First-principles data

cubic TaV₃Pd₂C (Fd3̄m) by GGA-PBE -> formation energy -0.2 eV atom⁻¹
SnCuO2 (P4/nmm) by DFT-LDA -> formation energy -1.0 eV atom⁻¹
tetragonal Gd₂CuS₄ (I4/mmm) by SevenNet-0 (machine-learned potential) -> formation energy -1.4 eV atom⁻¹
monoclinic CdHg₄ZnS₆ (Cm) by r²SCAN -> formation energy -0.4 eV atom⁻¹
trigonal MgSnAs₂ (P3m1) by r²SCAN -> formation energy -0.4 eV atom⁻¹
WTi3Te8 (Imm2) by rev-vdW-DF2 -> formation energy -0.4 eV atom⁻¹
ScLuAl2O6 (I-42m) by SCAN (remark: doubtful: it includes the strain energy of another functional's geometry) -> formation energy -3.5 eV atom⁻¹
monoclinic W₃GeSi₅ (Cm) by DFT-LDA -> formation energy -0.4 eV atom⁻¹
CuSb2Au (Cmmm) by DFT-LDA -> formation energy 0.3 eV atom⁻¹
CdPtCl6 (R-3m) by PET-MAD-S 1.6+D3(BJ) (machine-learned potential) -> formation energy -0.9 eV atom⁻¹
orthorhombic GaAlPSb (Pmm2) by r²SCAN -> formation energy -0.4 eV atom⁻¹
monoclinic Sc₂AlN₃ (C2/m) by PET-OMAD-S (machine-learned potential) -> formation energy -1.8 eV atom⁻¹
Zn5Hg2SeTe6 (Imm2) by PBE+D4 (remark: doubtful: it includes the strain energy of another functional's geometry) -> formation energy -0.3 eV atom⁻¹
cinnabar (HgS) (P3221) by GGA-PBE (remark: doubtful: it includes the strain energy of another functional's geometry) -> formation energy -0.2 eV atom⁻¹; vs lab value: formation enthalpy -58.2 kJ/mol (298 K, red form)
tetragonal SrCu₂Sb₂ (P4̄m2) by DFT-LDA -> formation energy 0.0 eV atom⁻¹
monoclinic MnCo₂NiB₂ (Cm) by BLYP (remark: doubtful: it includes the strain energy of another functional's geometry) -> formation energy -0.1 eV atom⁻¹
AsSbSeTe2 (R3m) by PET-OMAD-S+D3(BJ) (machine-learned potential) -> formation energy -0.1 eV atom⁻¹
rhombohedral LaAlGa₂O₆ (R3) by r²SCAN (remark: doubtful: it includes the strain energy of another functional's geometry) -> formation energy -2.7 eV atom⁻¹
SbB2N3 (P3m1) by WC (remark: doubtful: it includes the strain energy of another functional's geometry) -> formation energy 0.0 eV atom⁻¹
cubic K₂TeBrF₆ (Fm3̄m) by GGA-PBEsol -> formation energy -2.0 eV atom⁻¹
tetragonal BaSrZr₂O₆ (P4/mmm) by GGA-PBE (remark: doubtful: it includes the strain energy of another functional's geometry) -> formation energy -3.5 eV atom⁻¹
monoclinic CsRbCl₈ (Pc) by PET-OMat-S (machine-learned potential) -> formation energy -1.1 eV atom⁻¹
hexagonal La₂Cu₂I (P6̄m2) by GGA-PBEsol -> formation energy -0.7 eV atom⁻¹
orthorhombic PbSnSSe (Pmm2) by r²SCAN (remark: doubtful: it includes the strain energy of another functional's geometry) -> formation energy -0.5 eV atom⁻¹
PdPtSi (P-62m) by GGA-PBEsol -> formation energy -0.8 eV atom⁻¹
tetragonal Sn₂GeSiO₈ (I4̄) by GGA-PBEsol -> formation energy -1.9 eV atom⁻¹
rhombohedral BeMg₃Hg₃S₇ (R3m) by PBEsol+D3(BJ) -> formation energy -0.9 eV atom⁻¹
hexagonal Au₃Cu₃Sn₂ (P6̄m2) by AM05 (remark: doubtful: it includes the strain energy of another functional's geometry) -> formation energy 0.0 eV atom⁻¹
orthorhombic CuSe₂NbO₇ (Cmcm) by r²SCAN+D3(BJ) -> formation energy -1.4 eV atom⁻¹
orthorhombic Cr₂PAs (Pmn2₁) by GGA-PBEsol (remark: doubtful: it includes the strain energy of another functional's geometry) -> formation energy -0.4 eV atom⁻¹
Mo4STe7 (P3m1) by DFT-LDA (remark: doubtful: it includes the strain energy of another functional's geometry) -> formation energy -0.4 eV atom⁻¹
tetragonal Hf₂AuCuSi₄ (P4̄m2) by GGA-PBEsol -> formation energy -0.5 eV atom⁻¹